Calculated properties

revPBE run on orthorhombic Al2 Bi3 Ga1 (Imm2), (010) slab, slab thickness = 6.7 Å finished: electron work function = 4.06 eV
rev-vdW-DF2 run on Pd3Zn (P63/mmc), neutral H interstitial, 24-atom cell (remark: doubtful) finished: electronic density of states near the Fermi level (within about 0.4 eV) = 0.798 states/eV per atom
DFT-PBE run on orthorhombic Al3 B2 P5 (Imm2), (100) slab, slab thickness = 3.6 Å finished: conduction band minimum below the vacuum level = 4.20 eV
DFT-PBEsol run on 15R-ZnS (R3m), (112̄0) slab, slab thickness = 7.7 Å finished: ionization energy = 6.19 eV [expt.: ZnS (phase not stated): ionisation energy = 7.5 eV (photothreshold)]
DFT-PBEsol run on monoclinic Al2 As1 Ga2 In1 Sb4 (C2) finished: heat of formation = -0.13 eV per atom
DFT-r2SCAN run on rock-salt ZrN (Fm-3m), (001) surface, 6.8 Å film finished: ⟨dNN⟩ = 2.230 angstrom, film thickness t from the outermost nuclear positions = 4.742 angstrom, shortest nearest-neighbor distance = 2.160 angstrom
DFT-PBE run on MgGeSSe (R3m), neutral Se vacancy, 28-atom cell, from the pure elements finished: E_form = 2.14 eV
PBE+D3(BJ) run on trigonal S (P3₁21) (remark: doubtful) finished: lattice constant a = 4.270 angstrom